Computed values

1. cubic diamond (carbon), defect pair of a substitutional Al atom and a substitutional Mg atom, charge 0, spin 1/2, about Cs symmetry, nucleus: C with 4 C at 1.51 to 1.55 Å, 1.51 Å from the atom with the most spin, mean of 2 alike: HSE06 isotropic ¹³C hyperfine coupling a -8.80 MHz, axial ¹³C hyperfine coupling b (A∥ = a + 2b) 1.01 MHz, net spin on the atom (in its Voronoi cell) 0.000 electrons, net s spin on the atom (in its PAW sphere) -0.001 electrons, net p spin on the atom (in its PAW sphere) -0.002 electrons
2. thermal ALD of ZrSi₂ onto the Si-terminated ZrSi₂(021) substrate (c < a < b axis convention) from Zr(N(CH₃)₂)4, then SiH₃Cl, doses: 10 Pa for 2 s then 100 Pa for 10 s, with 5 s purges: a mean-field microkinetic model on rev-vdW-DF2 (worse than guessing on published processes) (remark: this model missed its lab check; growth from the precursor alone may be false; the model has no sink for the precursor's carbon, so any that stays limits growth; saturation is unsure, as dense layers rebuild the surface; unlimited, CVD-like growth from an endless supply of gas, with solid C favoured; the precursor alone deposits more if its residues can form a compound; not yet steady) net Si growth per cycle (400 °C) 1.6 atoms/nm², net Zr growth per cycle (400 °C) 0.83 atoms/nm²
3. the gas-phase protolysis Mo((CH3)3CN)2Cl2 + CH3OH → Mo((CH3)3CN)2(CH3O)Cl + HCl: ωB97X-D3(BJ) Mo-Cl distance (reacting bond in the first reactant) 2.29 Å, Mo-Cl Mayer bond order (reacting bond in the first reactant) 0.93, Hirshfeld charge on the Mo in the first reactant 0.70 e, H-O distance (reacting bond in the second reactant) 0.96 Å, H-O Mayer bond order (reacting bond in the second reactant) 0.98
4. cyclo[CCCH₂CHCHCHCHCH](ads) + O(ads) → cyclo[CCCH₂CHCCHCHCH](ads) + OH(ads) on Rh(100): RPBE//rev-vdW-DF2 activation barrier from the separately adsorbed reactants 1.39 eV
5. Ga dangling bond (backed by two As and one O) with added OH near the interface of Al2O3 on Ga-terminated GaAs(001), 0.5 Å into the GaAs from interface 2, the lower cation-terminated (001) face of GaAs against Al2O3: HSE06 (remark: one site in one model; the site was built around H, so may be tight; a lower structure may be missing; not checked against measurements) binding energy (positive if bound) relative to a free OH radical (charge 0 before and after) 4.17 eV, binding energy (positive if bound) relative to a free OH radical (Fermi level at the VBM of GaAs) 3.31 eV, binding energy (positive if bound) relative to a free OH radical (Fermi level at mid-gap of GaAs) 3.93 eV, binding energy (positive if bound) relative to a free OH radical (Fermi level at the CBM of GaAs) 3.97 eV
6. adsorbate-free CoSi₂(111) cut to expose an intact Si-Co-Si sandwich layer, surface Co atom (bonded to 7 Si, and to P of the adsorbate; 0.2 Å below the adsorbate-free surface's top heavy atom) beside intact adsorbed PCl3, coverage 0.91 per nm²: PBEsol ΔSCF on r²SCAN+rVV10 geometries (remark: its lab check passed, but had no case like this; its calibration, in a metal, may not carry over; at best metastable, as a reacted form is lower) core-level Co 2p3/2 binding energy (from the Fermi level, calibrated to one measured line) 778.76 eV
7. bond scission step HCN* → CN* + H* on the Al/Co-terminated (110) facet of CoAl decorated with Al adatoms at 14.3 nm⁻², 0.91 nm² cell: rev-vdW-DF2 (remark: not checked against measurements) reaction energy (each species adsorbed separately) 0.02 eV
8. perovskite BaTiO3 with 4 Na for Ba and 4 Ta for Ti in 8 formula units, one quasi-random cell, stress-free, space group Cc, pseudocubic axes a ≤ b ≤ c: PBEsol on r²SCAN+rVV10 geometries (remark: not checked against measurements) mean Born effective charge of Ti along a 6.63 e, mean Born effective charge of Ti along b 6.33 e, mean Born effective charge of Ti along c 6.33 e, mean Born effective charge of Ta along a 8.20 e, mean Born effective charge of Ta along b 8.06 e, mean Born effective charge of Ta along c 8.06 e
9. In-Ga-Zn oxide (amorphous, 2:1:3 metal atomic ratio), H atom (neighbours In at 1.83 Å (which has 5 O), In at 2.05 Å (5 O); nearest O at 2.61 and 2.72 Å) at an O vacancy holding two H (charge 0; as two H on metals; the missing O was bonded to 4 In; nearest metals In at 2.2 Å, In at 2.3 Å, In at 2.4 Å, In at 2.8 Å and Zn at 3.0 Å): r²SCAN (remark: such values missed their lab check, which had only other elements; a learned potential made the glass) quadrupole coupling C_Q of ²H 0.061 MHz, field-gradient asymmetry η 0.06
10. initially bare Si(100), with buckled dimers (p(2×2)), after adsorbing 10.2 S per nm², removal of one surface atom as Si(g), 1.18 nm² cell: rev-vdW-DF2//r²SCAN+rVV10 (remark: not checked against measurements; a rebuilt layer, which a real surface needn't reach; an upper bound) removal energy (at the easiest site found, with any ligands taken from the surface) 5.79 eV
11. NO adsorbed on single-layer WSe₂ without a substrate, coverage 0.66 per nm², intact: ωB97M-V//r²SCAN+rVV10 (remark: not checked against measurements) adsorption energy (negative if bound) -0.12 eV
12. monoclinic hafnia in P2₁/c, no. 14, defect pair of Ba incorporated on the Hf sublattice and Zr incorporated on the Hf sublattice, charge -1, spin 1/2, about C1 symmetry, nucleus: Hf with 7 O at 2.00 to 2.74 Å, 2.74 Å from the atom with the most spin: PBEsol on HSE06 geometries (remark: this charge is never the stable one; the isotropic part lacks core polarization) isotropic ¹⁷⁷Hf hyperfine coupling a -12.1 MHz, axial ¹⁷⁷Hf hyperfine coupling b (A∥ = a + 2b) 0.03 MHz
13. a-InZnO (In:Zn = 1:2), O atom (neighbours Zn at 1.93 Å (which has 3 O), Zn at 1.96 Å (4 O), Zn at 1.98 Å (4 O), In at 2.25 Å (6 O); 2.52 Å from the defect) at interstitial H (charge -1; as H on metal; nearest metals Zn at 1.9 Å, In at 1.9 Å, Zn at 1.9 Å, Zn at 3.2 Å and Zn at 3.2 Å): HSE06 ΔSCF on r²SCAN geometries (remark: not checked against measurements; a learned potential made the glass; usually not the lowest form at this charge; includes a lasting rearrangement of the glass; without the cell's charged background, about 0.2 eV higher per unit of positive charge) core-level O 1s binding-energy shift (relative to its element's mean in the defect-free film) -0.07 eV
14. hexagonal lanthana, vanadium incorporated on the La sublattice, net spin 1 μB at charge +3 and 0 μB at charge +2: HSE06 (remark: the host itself traps this carrier about as well) transition level above valence band (+3/+2) 0.49 eV, transition level below conduction band (+3/+2) 4.75 eV
15. amorphous GeSe network, reaction Ge-Ge + NH3 → Ge-NH2 + H-Ge of one molecule with one Ge-Ge bond, at one 2.5 Å bond picked for a low transition state and for a low product, with the attacked Ge bonded to 3 Se and 1 Ge, and the leaving Ge to 4 Ge at angles of 82°, 107° and 112° to the bond: transition-state theory on r²SCAN+rVV10 (remark: not checked against measurements; a learned potential made the glass; no tunnelling or back reaction) log10 of the prefactor in s⁻¹ (including the zero-point term, 900 °C) 13.6
16. tantalum hemicarbide in P-3m1, no. 164, Cd incorporated on the Ta sublattice, rich limits set by the pure elements or spontaneous vacancies, ignoring other compounds: r²SCAN (remark: not checked against measurements) solution energy (Ta-rich, Cd from bulk Cd) 3.72 eV, solution energy (C-rich, Cd from bulk Cd) 2.63 eV